DFT results

Within HSE, Fe$_{\mathrm{Ta}}$ in M'-yttrium orthotantalate [P2/c] (substituted fraction x = 1/4) is found to have a ΔE$_{sub}$ of 8.43 eV.
MnFe$_{3}$ [P6$_{3}$/mmc] was studied in MEAM (force field), where its bulk modulus B equals 160 GPa.